Simulation summary

optPBE-vdW predicts that Fe-site Ru in Fe2Co3Ni3 (space group No. 2) (1-in-8 replacement) (remark: doubtful: it includes the strain energy of another functional's geometry) has a substitution energy of 0.47 eV.
DFT-PBEsol gives LaYCo2 (space group No. 38) (remark: without LO-TO splitting) a top optical phonon of 218 cm⁻¹.